orthorhombic As2O5 by r²SCAN → net spin moment 0.00 μB per atom
Pd2O3F2 in C2/m, temperature: 300 by Boltzmann equation in PET-MAD, on a structure that the potential relaxed and DFT didn't → Tr(κL)/3 at 300 K (BTE, ML interatomic potential) 20.44 W/(m K), MLIP-BTE lattice thermal conductivity κL in the best-conducting direction at 300 K 47.06 W/(m K), lattice contribution to the thermal conductivity at 300 K, minimized over direction (Boltzmann equation, ML interatomic potential) 5.18 W/(m K), lattice thermal conductivity anisotropy ratio κ_max/κ_min at 300 K (BTE, machine-learned potential) 9.09, κL,avg (300 K, isotopically pure, BTE, MLIP) 21.44 W/(m K), MLIP-predicted mean relative line width of the phonon modes at 300 K from the Peierls-Boltzmann equation 0.7 %
Zr2B2Se in P63/mmc by r2SCAN+rVV10 → net spin moment 0.00 μB per atom
SbSBr in C2/m by HSE06+D3 → calculated energy gap 2.07 eV; vs observed: SbSBr (Pnma): optical gap = 2.22 eV (optical absorption)
BaNb2WSe6 in P-6, gap: own, wavelength: 589, thickness: 500 by r2SCAN with independent particles and r2SCAN's gap, at long wavelengths → static refractive index in the independent-particle approximation 3.31, independent-particle birefringence Δn in the long-wavelength limit 0.692
Li2PtP in R-3m by r²SCAN → r2SCAN resistivity of a square wire of width 8 nm at 300 K 20.8 μΩ-cm
NaSn2Br5 in P21/m by r2SCAN+rVV10 with independent particles and HSE06's gap, where absorption reaches 1 per μm → photon energy at which the absorption coefficient reaches 1 μm⁻¹ 3.12 eV
CsCl-type CaTl by r²SCAN → formation enthalpy -0.53 eV atom⁻¹; vs observed: formation enthalpy = -163.2 kJ/mol